MnCmGe2O7 (Cmme) / r²SCAN+U / net magnetic moment: 0.00 μB per formula unit
Na4CmO4 (C2/m) / r²SCAN / net magnetic moment: 0.00 μB per formula unit
Cm2S3 (Pnma) / r²SCAN / net magnetic moment: 0.00 μB per formula unit
LuCmV2O8 (I-4m2) / r²SCAN / net magnetic moment: 7 μB per formula unit / volume magnetization μ_0M: 0.50 T